With HSE, we obtain for the F_i defect in cubic ordered In0.25Al0.75P (P-43m, cubic) (an ordered alloy) a nearest-neighbour F–P distance, charge state +1 of 1.74 angstrom and a nearest-neighbour F–Al distance, charge state -1 of 2.08 angstrom.

Calculations on Ca_Hf-N_O in monoclinic hafnium oxide (P21/c, monoclinic) (charge 0, spin 1/2, on the O site with 3 Hf at a mean 2.08 Å, about C1 symmetry, nucleus: O with 3 Hf at 2.05 to 2.12 Å, 2.53 Å from the atom with the most spin) with HSE yield a ¹⁷O Fermi contact term of -7.40 MHz, an axial component of the ¹⁷O hyperfine tensor, (A∥ − A_iso)/2 of -5.21 MHz, a nuclear quadrupole coupling constant of ¹⁷O of -0.97 MHz, a quadrupole asymmetry parameter of 0.66, a net unpaired spin inside the atomic Voronoi polyhedron of 0.029 electrons and a s-projected spin magnetization within the atom's PAW sphere of 0.001 electrons.

Calculations on a surface Pt atom (bonded to 9 Pt, and to Hf of the adsorbate; 0.1 Å above the adsorbate-free surface's top heavy atom; one of 2 alike) beside the adsorbed product of the step Hf(NMe2)4 → Hf(NMe2)3* + NMe2* on clean Pt(111) surface (coverage 0.94 per nm²) with r²SCAN ΔSCF on r²SCAN+rVV10 geometries (remark: its lab check passed, but had no case like this; the program warned about the relaxation's electronic state; the product may have lower forms) yield an EB(Pt 4f7/2) (EF = 0, calibrated to one experimental line) of 70.99 eV, a Pt 4f7/2 chemical shift referenced to the substrate's own Pt 4f7/2 line of -0.07 eV, an initial-state Pt 4f7/2 chemical shift referenced to the substrate signal of -0.32 eV and a Pt 4f7/2 final-state shift vs. the substrate line of 0.25 eV.

Calculations on the etch step (*O)2SiF2 + HF(g) + H2O(g) → (*O)SiF3 + *OH + H2O(g) (HF breaking the Si-O back bond, with H2O as the proton's relay) on low-quartz SiO2 (0001) surface capped with F at 9.7 atoms per nm² (1.44 nm² cell) with rev-vdW-DF2//r²SCAN+rVV10 (remark: r2SCAN+rVV10 missed its lab check on barriers; a barrierless path may exist; a better way to the gas may need less; a state may be no true minimum; the saddle may be that of another motion) yield a maximum energy increase from any state to any later state along the reaction path, counting desorption of 0.80 eV.

With transition-state theory on PBEsol with r²SCAN+rVV10's prefactor, we obtain for a single Pb adatom on H-terminated Si(111) (one H per surface Si atom) (remark: the same calculation in r2SCAN+rVV10 missed its lab check on barriers; it has partly or wholly broken a bond of the surface) an adatom hop rate per path along the easy diffusion direction at 25 °C of 700 s⁻¹, an adatom hop rate per path along the easy diffusion direction at 100 °C of 65000 s⁻¹, an adatom hop rate per path along the easy diffusion direction at 250 °C of 1.1e+07 s⁻¹ and an adatom hop rate per path along the easy diffusion direction at 400 °C of 2e+08 s⁻¹.

Calculations on the band of the symmetric N-H stretch of NH2 bonded to Si (2 modes per cell) at the reacting site after the step N-H* + HfCl4 → N-HfCl3* + HCl on β-Si3N4(10-10) functionalized with NH2 at 4.5/nm² and NH at 4.5/nm² (1.3 nm² cell) with GGA-PBEsol (remark: not checked against measurements; the product may have lower forms) yield an infrared intensity per cell for polarization perpendicular to the surface of 5.8 km/mol.

With ωB97M-V/C-PCM//B3LYP-D4, we obtain for the aqueous cleavage of the Si-O bond of Si(SiH3)3-OH (a cluster model of silicon) by F⁻ (3 further explicit waters, etchant at 1 mol/L, associative path) (remark: this method missed its lab check) a free energy of the pre-reaction complex with respect to the isolated reactants at 25 °C of 17.5 kJ/mol and a free energy of the product complex with respect to the isolated reactants at 25 °C of 80.8 kJ/mol.

With r²SCAN, we obtain for an In atom (bonded to 5 O; to 6 O without the defect; 3.24 Å from the defect) at interstitial H (charge -1; as a hydroxyl; nearest metals Zn at 2.6 Å, In at 2.7 Å, In at 3.0 Å, In at 3.1 Å and In at 3.1 Å) in amorphous In-Ga-Zn oxide (In:Ga:Zn = 2:1:1) (remark: such values missed their lab check, which had only other elements; a learned potential made the glass; metals trap two of the electrons, and in HSE06 such forms are almost never as stable as charge +1; includes a lasting rearrangement of the glass) a ¹¹⁵In quadrupolar coupling constant C_Q of 311 MHz and a η (EFG) of 0.26.

With GGA-PBEsol, we obtain for randomly placed Hf atoms on Ta sites in Ta (Im-3m) (3.0 per 100 lattice sites) a d_min(Hf–Hf) of 2.93 angstrom, a smallest separation between any hafnium atom and its nearest tantalum neighbour of 2.86 angstrom and a d_min(Ta–Ta) of 2.75 angstrom.

With PBEsol on HSE06 geometries, we obtain for Co on Hf's site in HfZrO4 (Pc) (polar orthorhombic phase, Hf and Zr in alternate (001) planes, charge 0, spin 5/2, about C1 symmetry, nucleus: Zr with 7 O at 2.05 to 2.29 Å, 3.65 Å from the atom with the most spin) (remark: hardly checked against measurements for such a metal; a lower, rearranged state exists; the isotropic part lacks core polarization) a Zr-91 spin-dipolar hyperfine constant A_dip (A∥ = A_iso + 2A_dip) of -0.60 MHz.

With r²SCAN, we obtain for an O atom (bonded to 3 Ga; 3.82 Å from the defect) at interstitial H (charge +1; as a hydroxyl; nearest metals Ga at 2.3 Å, In at 2.4 Å, Ga at 2.5 Å, In at 2.7 Å and Ga at 2.8 Å) in amorphous oxide of In and Ga in the atomic ratio 1:5 (remark: such values missed their lab check; a learned potential made the glass) a ¹⁷O quadrupolar coupling constant C_Q of 5.57 MHz and a η (EFG) of 0.62.

Calculations on dissociation of adsorbed Al(CH3)ClI into Al(CH3)I* and Cl* on Al-terminated ZrAl3(110) (D0₂₃ structure) with harmonic transition-state theory on rev-vdW-DF2 (remark: this method missed its lab check on barriers) yield a log10 of the forward rate constant in s⁻¹ at 200 °C of 11.7, a log10 of the forward rate constant in s⁻¹ at 300 °C of 11.9, a log10 of the forward rate constant in s⁻¹ at 400 °C of 12.1, a log10 kb (s⁻¹ per site, unit coverages) at 300 °C of 11.4 and a common logarithm of the reaction probability per molecule striking the surface from the gas at 300 °C of 0.0.

Calculations on the aqueous-phase reaction between CH3C(O)OOH and SiF3(SiH2CH3) forming CH3COOH and SiF3(OSiH2CH3) (undissociated molecules at 1 mol/L in pure water, no explicit solvent) with PBE0-D3(BJ)/SMD//B3LYP-D4 (remark: checked against only a few measurements) yield a ΔG_rxn at 25 °C of -522.9 kJ/mol.

With transition-state theory on r²SCAN+rVV10, we obtain for a single Cr adatom at a triangular-microfacet step edge (B step) on the (111) face of Ag (remark: this method missed its lab check on barriers) a hopping rate per path along the step edge, at its foot, at 25 °C of 1.1e+08 s⁻¹, a hopping rate per path along the step edge, at its foot, at 100 °C of 8.1e+08 s⁻¹, a hopping rate per path along the step edge, at its foot, at 250 °C of 7.6e+09 s⁻¹ and a hopping rate per path along the step edge, at its foot, at 400 °C of 2.6e+10 s⁻¹.

Calculations on the Hg_Mg defect in B1 magnesium oxide (net spin 1 μB at charge +1 and 0 μB at charge 0) with DD-r²SCAN yield an ε(+/0) − Ev of 1.89 eV and an Ec − ε(+/0) of 6.74 eV.

Calculations on a Si dangling bond (backed by three Si) near the interface of Al2O3 on Si(001) (0.9 Å into the Si from interface 1, the upper (001) face of Si against Al2O3, total charge +1, reaction: Si-H → bare Si + H in a nearby bond) with r²SCAN (remark: one path at one site in one model; the products have a lower arrangement; the same calculation in HSE06 missed its lab check) yield a final-state energy vs. neutral passivated site plus a hole at EV of Si of 1.53 eV.

With r²SCAN, we obtain for GaN (P63mc) with Pb on 1.39% of the Ga sites (6.1×10²⁰ cm⁻³) (periodic array of neutral dopants, at the undoped r2SCAN lattice, no spin-orbit coupling) (remark: not checked against measurements; its carriers are neither clearly free nor bound) a calculated mean energy of the majority-spin Pb s level in the gap above the valence band edge of 1.97 eV, a calculated bottom of the majority-spin Pb s level in the gap above the valence band edge of 1.84 eV, a calculated top of the majority-spin Pb s impurity band in the band gap, measured from the valence band maximum of 2.02 eV, a fractional occupation of the majority-spin Pb s level within the gap of 99 % and a fraction on the lead atom of the majority-spin Pb s level in the gap of 31 %.

With r²SCAN ΔSCF, we obtain for an In atom (neighbours O at 2.09, 2.09, 2.14, 2.18 and 2.21 Å; nearest metal Ga at 3.25 Å; 2.48 Å from the defect) at interstitial H (charge +1; as a hydroxyl; nearest metals Zn at 2.4 Å, In at 2.5 Å, Zn at 2.6 Å, Ga at 2.8 Å and Zn at 3.5 Å) in amorphous In-Ga-Zn-O (In:Ga:Zn = 1:3:2) (remark: not checked against measurements; a learned potential made the glass; without the cell's charged background, about 0.2 eV higher per unit of positive charge) an In 3d binding energy relative to the average for indium in the defect-free film of 0.38 eV.

With harmonic transition-state theory on rev-vdW-DF2, we obtain for the reaction CH2OH* → CH2* + OH* on Ir(100) (remark: this method missed its lab check on barriers) a log10 of the forward rate constant in s⁻¹ at 200 °C of 6.6, a log10 of the forward rate constant in s⁻¹ at 300 °C of 7.7, a log10 of the forward rate constant in s⁻¹ at 400 °C of 8.5 and a log10 kb (s⁻¹ per site, unit coverages) at 300 °C of 2.0.

With RPBE//rev-vdW-DF2, we obtain for the reaction 1/2 [Cu(Me-amd)]2(g) + 3/2 N2O(g) → Cu(s) + CH3NC(CH3)NCO(g) + H2(g) + 3/2 N2(g) + 1/2 H2O(g) (Me-amd: N,N'-dimethylacetamidinate) (remark: this method missed its lab check, putting depositions too far uphill) a ΔEel for the reaction of -2.95 eV, a reaction free energy at 200 °C with each gas at 1 bar of -4.72 eV, a reaction free energy at 300 °C with each gas at 1 bar of -5.03 eV and a reaction free energy at 400 °C with each gas at 1 bar of -5.34 eV.

Calculations on As_Ge-B_Ge in germanium-I (at the measured lattice, charge 0, C3v symmetry, local vibrational mode: the 2nd highest of 2) with GGA-PBEsol yield a vibrational wavenumber in the harmonic approximation using a cell with 64 sites and a single k point of 462 cm-1.

With r²SCAN, we obtain for missing O atom with F added, near the boundary of amorphous HfO2 on amorphous Al2O3 (0.9 Å into the amorphous HfO2 from interface 1) (remark: one site in one model; not checked against measurements) a binding energy relative to interstitial F 5.2 Å into amorphous HfO2, bound positive, Fermi level at the amorphous HfO2 conduction band edge of -1.50 eV.

With rev-vdW-DF2, we obtain for the band of the antisymmetric Si-C stretch of CH3 bonded to Si (mixed with the rock of CH3 bonded to Si; one mode per cell) at the reacting site after the step S-H* + SiMe3(NMe2) → S-SiMe3* + HNMe2 on sphalerite-type ZnS(110) with a 2:1 mix of molecular and dissociated (SH + H) H2S, totaling one molecule per surface Zn (1.2 nm² cell) (remark: not checked against measurements; the product may have lower forms) an infrared intensity per cell for polarization perpendicular to the surface of 0.0 km/mol.

Calculations on N on O's site with added H near the interface of amorphous SiO2 on amorphous InGaZnO4 (3.0 Å into the amorphous InGaZnO4 from interface 1) with HSE (remark: one site in one model; the passivant doesn't stay bonded at the defect) yield a spin-only total magnetic moment of the supercell, charge state 0 of 0.00 μB.

Calculations on interstitial carbon close to the interface of Al2O3 with the (0001) face of 4H-SiC (2.8 Å into the amorphous Al2O3 from interface 1, the Si face, (0001), of 4H-SiC against Al2O3, bonded to 1 Al + 2 O at charge +2, bonded to 2 Al + 1 H + 1 O at charge -2) with HSE (remark: one site in one model; its rebonding leaves an atom further out short of a bond; the defect moves or rebonds away from this site; its depth differs with its charge; this method missed its lab check; includes rebonding) yield a mass-weighted structural difference between the equilibrium geometries in charge states +2 and 0 of 10.6 amu^½ Å.

With r²SCAN, we obtain for the As PKA in ordered In0.5Ga0.5As (CuAu-ordered zinc blende structure, bonded to 2 Ga and 2 In, 144-atom cell at 0 K, kicked along [0.53 -1 -0.79], 57° from pointing at a bonded neighbour, on a line that passes 1.5 Å from the In atom 4.7 Å ahead, one trajectory after a recoil of 11.9 eV) (remark: not checked against measurements) an excess energy of the relaxed damaged cell over the undamaged cell of 6.18 eV.

With HSE, we obtain for the W_Ga defect in zinc-blende gallium phosphide (F-43m, cubic) (charge +1, spin 1, about Td symmetry, nucleus: P with 1 W at 2.36 Å and 3 Ga at 2.40 Å, 2.36 Å from the atom with the most spin, mean of 4 alike) a net unpaired spin inside the atomic Voronoi polyhedron of 0.017 electrons, a s-projected spin magnetization within the atom's PAW sphere of -0.005 electrons, a site-projected net spin of p character (PAW sphere) of -0.032 electrons and an integrated d spin density inside the atomic PAW sphere of 0.017 electrons.

With r²SCAN ΔSCF on r²SCAN+rVV10 geometries, we obtain for a C atom (bonded to 3 H and Si; one of 3 alike) of intact adsorbed SiMe3(NMe2) on clean Cu2O(111) (coverage 0.81 per nm²) (remark: its lab check passed, but had no case like this; another termination may be more stable; the surface is metastable, as it has a lower form) a C 1s binding energy (referenced to the vacuum level of the adsorbate-free surface, calibrated to one measured line) of 289.47 eV.

Calculations on gaseous Co(CO)2(NO)(thf) (name: dicarbonyl(nitrosyl)(tetrahydrofuran)cobalt) with PBE0-D3(BJ)//ωB97X-D3(BJ) (remark: not checked against measurements) yield a vertical IP of 7.23 eV, an adiabatic ionisation energy of 6.60 eV, an adiabatic electron affinity (optimised anion fragmented but still loosely held together) of 1.35 eV and a negative-ion vertical detachment energy (ion made up of loosely held fragments) of 2.30 eV.

With ωB97M-V//ωB97X-D3(BJ), we obtain for the oxidative addition Mo(CH2CHCHCH2)2(g) + CH3CH2I(g) → Mo(CH2CHCHCH2)2(C2H5)I(g) (remark: this method missed its lab check on activation energies; backside and radical paths weren't searched) an enthalpy of activation at 298 K (triplet pathway, from separated reactants) of 26.2 kJ/mol.

Calculations on the Zr-O bond scission of ZrF3-OSi(OH)3 by water in aqueous solution, as a cluster model of Zr silicate (3 further explicit waters, in pure water, hydrolysis) with r²SCAN-D4/SMD//B3LYP-D4 (remark: this method missed its lab check; the change with temperature is unreliable; the metal has fewer neighbors than in many solids, so may react far more easily than its film; the metal may hold too few waters; ωB97M-V's barriers on metals are below measured ones; forms with a further bridge, which can be much lower, were left out) yield a base-10 logarithm of the per-bond Eyring rate (s⁻¹) in neat water at 80 °C of 5.2 and a base-10 logarithm of the per-bond Eyring rate (s⁻¹) in neat water at 160 °C of 6.6.

With HSE, we obtain for the C_Ga defect in cubic ordered Ga0.875Al0.125As (F-43m, cubic) (an ordered alloy, on the 4a site with 4 As neighbours at a mean 2.46 Å) (remark: a charge may not be stable; this method missed its lab check on levels) a ZPL (h⁺ capture at q = 0) of 1.16 eV, a structural relaxation energy after a defect of charge 0 captures a hole of 0.11 eV, an average phonon energy for hole capture in charge state 0 of 28 meV, a lower bound to the Huang-Rhys S factor for hole capture at a centre in charge state 0 of 3.8, a classical hole capture barrier from the configuration coordinate diagram (initial charge 0) of 2.59 eV and a free-to-bound emission peak (radiative hole capture, initial q = 0) of 1.05 eV.